DFT results

We ran r²SCAN on Ag$_{2}$ZrS$_{3}$ (space group C2/m) and found that its elastic stiffness C44 is 4.1 GPa, its elastic stiffness C55 is 24.6 GPa, its elastic stiffness C66 is 5.5 GPa, its elastic stiffness C15 is -19.2 GPa, its elastic stiffness C25 is -15.2 GPa and its elastic stiffness C35 is -22.9 GPa.

We ran r²SCAN on Ba$_{11}$Sr$_{3}$ (space group Immm) and found that its E$_{f}$ is 0.0 eV/atom.

When Na$_{2}$TeF$_{6}$ (space group P-31m) is calculated with r2SCAN + spin-orbit coupling, the spin-orbit-induced spin splitting in the valence band is 0.00 meV, the k-linear spin-splitting coefficient of the valence band is 0.00 eV Å, the conduction-electron spin splitting is 0.00 meV and the conduction-band spin-splitting constant α is 0.00 eV Å.

We ran r2SCAN+rVV10 on SnCl4·2H2O (space group Pbcn) and found that its rate of change of the band gap with pressure is -221 meV/GPa, its calculated dE_g/d ln V is 2.69 eV, its calculated a$_{V}$ (lowest direct gap) is 2.69 eV and its B is 12.2 GPa.

When the 121Sb Mössbauer spectrum of EuBiSb (space group Cmcm) is calculated with r2SCAN+rVV10, the isomer shift at Sb nuclei (InSb standard) is -1.13 mm/s, the quadrupole coupling eQV_zz at the Sb site is 15.83 mm/s, the electric field gradient V$_{zz}$ at Sb is -36.1 ×10²¹ V/m² and the η$_{Q}$(Sb) is 0.38.

We ran r2SCAN+rVV10 on alpha-GaGeTe and found that its calculated a$_{V}$ (lowest direct gap) is 0.11 eV and its B is 29.6 GPa.

We ran HSE on CrGeRuO$_{6}$ (space group P4$_{2}$nm) and found that its maximum absolute site-projected moment within Cr spheres is 2.35 μ_B, its maximum absolute site-projected moment within Ru spheres is 1.57 μ_B and its maximum absolute site-projected moment within O spheres is 0.15 μ_B.

When Li4Tb3TmSe8 (space group R-3m) is calculated with r²SCAN, the energy separation ΔE to the next valence band is 0.02 eV.

When HoCu3Fe4O12 (space group Im-3) is calculated with r2SCAN+U, the average Bader volume of Ho is 12.5 Å^3, the average Bader volume of Cu is 9.2 Å^3, the average Bader volume of Fe is 7.2 Å^3 and the average Bader volume of O is 10.9 Å^3.

We ran r²SCAN on Ti$_{2}$MoNi (space group Fm-3m) and found that its g(E$_{F}$) is 0.48 per eV per atom.

We ran r²SCAN on Ta$_{2}$Pd$_{3}$Pt$_{2}$ (space group C2/m) and found that its tantalum 5d occupation number per atom is 3.8, its occupied Ta 5d band center relative to the Fermi level is -3.50 eV, its palladium 4d occupation number per atom is 9.2, its occupied Pd 4d band center relative to the Fermi level is -3.78 eV, its platinum 5d occupation number per atom is 8.9 and its occupied Pt 5d band center relative to the Fermi level is -4.13 eV.

We ran r²SCAN on Cu$_{13}$MnGe$_{3}$S$_{16}$ (space group P-43n) and found that its E$_{f}$ is -0.4 eV/atom.